Simulation summary

| Crystal | Case | Theory | Remark | Result |
|---|---|---|---|---|
| HNMe2 adsorbed on amorphous SiO2 with 4.1 F per nm² | non-dissociative adsorption, θ = 0.69 nm⁻² | rev-vdW-DF2//r2SCAN+rVV10 | not checked against measurements; one small patch, and a learned potential made the glass; the surface is metastable, as it has a lower form | adsorption energy (negative if bound) -0.71 eV |
| adsorbed O3 on an isolated S-deficient MoS2 monolayer, one out of every 16 upper-face S atoms being absent | non-dissociative adsorption, θ = 0.72 nm⁻² | rev-vdW-DF2//r2SCAN+rVV10 | not checked against measurements; at best metastable, as a reacted form is lower in r2SCAN+rVV10 | adsorption energy (negative if bound) -2.09 eV |
| GaMe3 adsorbed on amorphous Si2N2O with 1.7 NH2, 3.4 OH and 3.4 NH per nm² | coverage 0.85 per nm², intact | HSE06-D3//r2SCAN+rVV10 | not checked against measurements; one small patch, and a learned potential made the glass; the surface is metastable, as it has a lower form | adsorption energy (negative if bound) -1.02 eV |
| amorphous Al2O3 bearing 7.2 OH per nm², with adsorbed C2H6 | non-dissociative adsorption, θ = 0.90 nm⁻² | RPBE-D3//r2SCAN+rVV10 | not checked against measurements; one small patch, and a learned potential made the glass; the surface is metastable, as it has a lower form | adsorption energy (negative if bound) -0.34 eV |
| amorphous InGaZnO4 bearing 6.9 OH per nm², with adsorbed HF | non-dissociative adsorption, θ = 0.86 nm⁻² | RPBE-D3//r2SCAN+rVV10 | not checked against measurements; one small patch, and a learned potential made the glass; the surface is metastable, as it has a lower form; at best metastable, as a reacted form is lower in r2SCAN+rVV10; a bond of the surface opens | adsorption energy (negative if bound) -0.84 eV |
| Al(C2H5)F2 adsorbed on Al-terminated γ-TiAl(110) | - | RPBE//rev-vdW-DF2 | the same calculation in rev-vdW-DF2 missed its lab check | adsorption energy E_ads (negative = bound) -1.24 eV; ΔE_form (ref. Al(s), CH4(g), HF(g), H2(g)) -2.19 eV |
| adsorbed CF3 on bare Ir(111) | non-dissociative adsorption, θ = 0.98 nm⁻² | r2SCAN+rVV10 | this method missed its lab check | adsorption energy (negative if bound) -2.45 eV |
| Ru(0001) with adsorbed AlH3 | - | rev-vdW-DF2 | this method missed its lab check | adsorption energy E_ads (negative = bound) -3.70 eV; formation energy relative to Al(s) and H2(g) -2.32 eV |
| CH3Br adsorbed on N/Ti-terminated TiN(100) | - | optB88-vdW//rev-vdW-DF2 | the same calculation in rev-vdW-DF2 missed its lab check | adsorption energy E_ads (negative = bound) -0.56 eV; formation energy E_f with respect to gaseous CH4, HBr and H2 0.17 eV |
| InCl3 on bare TiO2 anatase (101) | non-dissociative adsorption, θ = 0.86 nm⁻² | ωB97M-V//r2SCAN+rVV10 | not checked against measurements; counts from the monomer, though the vapour can be largely dimers | adsorption energy (negative if bound) -2.26 eV |
| Cu(111) with adsorbed HCN | - | optB88-vdW//rev-vdW-DF2 | the same calculation in rev-vdW-DF2 missed its lab check | adsorption energy E_ads (negative = bound) -0.37 eV; formation energy E_f with respect to gaseous CH4, NH3 and H2 2.73 eV |
| H2O adsorbed on Si0.5Ge0.5(100)-(2×1), with one H on each dimer atom | coverage 0.82 per nm², intact | rev-vdW-DF2//r2SCAN+rVV10 | not checked against measurements; one random arrangement of the alloy | adsorption energy (negative if bound) -0.22 eV |